r2SCAN+rVV10 gives Sn(100)/MgSiN2(100) a spacing of 2.33 Å.

a dielectric-dependent hybrid with spin–orbit coupling predicts that SrZr0.75Ti0.25O3/Ca0.5Pb0.5SnO3 on SrZr0.75Ti0.25O3(001) (remark: this method failed a lab check: barrier for electrons) has an electron barrier from the first layer into the second of -0.512 eV.

r2SCAN+rVV10 gives a film of rhombohedral Ni3S2(10-11) on orthorhombic SrBi2Ta2O9(100) (remark: this method failed a lab check: work of separation) a work of separation of 0.84 J/m².

r²SCAN predicts that crystalline Rh/ZrO2, with 2 interfacial O atoms per nm² (remark: a learned potential made the glass; this method failed its lab check) has an effective work function of 5.159 eV.

r2SCAN+rVV10 predicts that Fm-3m CaF2(111) on Fm-3m CaO(100) has a work of separation of 0.70 J/m², a shortest distance across of 2.32 Å and an interface dipole of 0.58 eV.

r2SCAN+rVV10 predicts that a film of cubic LaZn(110) on orthorhombic AlInN2(100) [wurtzite (11-20)] (remark: this method failed a lab check: work of separation) has a work of separation of 2.68 J/m².

r²SCAN predicts that HfN on top of AlGaAs2(001) has an interface energy of 1.10 J/m².

r2SCAN+rVV10 predicts that a film of orthorhombic GeAsSe(001) on orthorhombic Si2N2O(110) has a work of separation of 0.72 J/m², a shortest distance across of 2.46 Å and an interface dipole of -1.51 eV.